{"compound": "Cd4Al3GaAs4S4", "space_group": "R3m", "method": "r²SCAN", "direction-averaged hole mass mh (harmonic mean) [mₑ]": 0.253, "ΔE_mix vs. R3m CdGaAsS and R3m CdAlAsS [meV/atom]": 0.652}
{"compound": "LuHOSe", "space_group": "P21/m", "method": "r²SCAN", "remark": "doubtful", "direction-averaged hole mass mh (harmonic mean) [mₑ]": 0.771}
{"compound": "Rb2PBr5", "space_group": "I4mm", "method": "WC", "direction-averaged hole mass mh (harmonic mean) [mₑ]": 1.776}
{"compound": "Mo2WSn2S10", "space_group": "Cm", "method": "r2SCAN+D3(BJ)-ATM", "direction-averaged hole mass mh (harmonic mean) [mₑ]": 0.372}
{"compound": "ordered ZnSn0.25Si0.75P2", "space_group": "C2", "method": "HSE06", "direction-averaged hole mass mh (harmonic mean) [mₑ]": 0.337, "ΔE_mix vs. I-42d ZnSnP2 and I-42d ZnSiP2 [meV/atom]": 13.88}
{"compound": "Cs2TeCl4I2", "space_group": "I4/mmm", "method": "r2SCAN+D3(BJ)-ATM", "direction-averaged hole mass mh (harmonic mean) [mₑ]": 2.089}
{"compound": "Zn2HgTe3", "space_group": "Cc", "method": "GGA-PBEsol", "direction-averaged hole mass mh (harmonic mean) [mₑ]": 0.103, "VRH shear modulus G [GPa]": 20.28, "VRH Young's modulus [GPa]": 53.24, "Poisson's ratio (Hill)": 0.313, "polycrystalline P-wave velocity [km/s]": 3.353}
{"compound": "Be2RaP2", "space_group": "I4/mmm", "method": "r2SCAN+D3(BJ)-ATM", "direction-averaged hole mass mh (harmonic mean) [mₑ]": 0.258}
{"compound": "NaLi2Sc6Nb3N12", "space_group": "Fmm2", "method": "r²SCAN", "remark": "doubtful", "direction-averaged hole mass mh (harmonic mean) [mₑ]": 1.206}
{"compound": "Al4PN3", "space_group": "Pm-3m", "method": "vdW-DF3-opt2", "direction-averaged hole mass mh (harmonic mean) [mₑ]": 0.426}
{"compound": "ordered Mg0.4Cd0.6Se0.3S0.1Te0.6", "space_group": "C2", "method": "GGA-PBEsol", "direction-averaged hole mass mh (harmonic mean) [mₑ]": 0.298, "ΔE_mix vs. I-4m2 Mg2Cd3Se2Te3 and I-4m2 Mg2Cd3S2Te3 [meV/atom]": 0.407}
{"compound": "Cr2Ag2SiS6", "space_group": "C2/m", "method": "r2SCAN+rVV10", "remark": "not the ground state", "direction-averaged hole mass mh (harmonic mean) [mₑ]": 1.195, "largest single-site spin moment (m_max) [Bohr magnetons]": 2.851}
{"compound": "AlAgSTe", "space_group": "Cc", "method": "vdW-DF-cx", "direction-averaged hole mass mh (harmonic mean) [mₑ]": 0.351}
{"compound": "Ra2SrPo3", "space_group": "P-3m1", "method": "r²SCAN", "direction-averaged hole mass mh (harmonic mean) [mₑ]": 0.386, "VRH shear modulus G [GPa]": 15.84, "VRH Young's modulus [GPa]": 39.81, "stiffness matrix element C11 [GPa]": 46.57, "stiffness matrix element C12 [GPa]": 14.54}
{"compound": "Sc2Sr2BaO6", "space_group": "I4/mmm", "method": "r2SCAN+D3(BJ)-ATM", "direction-averaged hole mass mh (harmonic mean) [mₑ]": 1.361}
{"compound": "Tl5ScS4", "space_group": "C2/m", "system": "isolated sheet, 2 layers", "method": "r2SCAN+rVV10", "remark": "doubtful: the cells may differ in a second way, such as a distortion that only some of them made, so their differences needn't come from the stated change", "direction-averaged hole mass mh (harmonic mean) [mₑ]": 0.360}